## Si vacancy near the interface of SiO₂ on the polar faces of 4H-SiC (model 3), interface 1 between SiO₂ and the Si face, (0001), of 4H-SiC, site 0.6 Å into the 4H-SiC, bonded to 3 C and 1 O
TASK results
remark: one site in one model; a metastable level in HSE06; includes a wider rearrangement of the stack; the same calculation in HSE06 missed its lab check
trap energy E_T − E_V for the -1/-2 transition, with E_V of 4H-SiC: 1.39 eV